Task: estimate the DFT (PBEsol) result for Cd3 Mg1 O4 (P-43m).
Answer: density 5.917 g/cm³, average nearest-neighbor distance ⟨d_NN⟩ 2.061 Å, cell parameter a 4.925 Å, average distance d_avg from Cd to the 4 nearest atoms 2.186 Å and average distance d_avg from Mg to the 4 nearest atoms 1.986 Å

Task: estimate the revPBE result for Cu1 Pd2 Rh3 (P-62m) (remark: doubtful: it includes the strain energy of another functional's geometry).
Answer: enthalpy of mixing ΔH_mix from the P-6m2 end members RhCu and RhPd -7.084 meV atom⁻¹

Q: What does DFT (PBE) give for InAlO3 (R-3c)?
A: The E_f is -2.07 eV per atom.

Task: estimate the hybrid DFT (HSE06) result for zinc metasilicate ilmenite.
Answer: calculated largest energy gap near the Fermi level 5.588 eV and calculated ε(lowest unoccupied) − ε(highest occupied) 5.588 eV